cubic perovskite BaFeO3, Ni(Fe) center, 1 in 7 by hybrid DFT (HSE06) (remark: doubtful: the cells may differ in a second way, such as a distortion that only some of them made, so their differences needn't come from the stated change) → substitution energy E_sub 1.90 eV
Ti4CoPd (P4/mmm, No. 123) by DFT (r2SCAN) → computed energy band gap 0.00 eV
half-Heusler CaAuBi(110), 4.8 Å film by HSE12s (remark: doubtful: the gap is so narrow that the bands may be crossed or inverted) → computed minimum direct band gap 0.118 eV
Sn7Ge6Si3 (P3m1, No. 156) by r2SCAN+SOC → density of electronic states g(E) within roughly 0.4 eV on either side of the Fermi level 0.127 states/eV per atom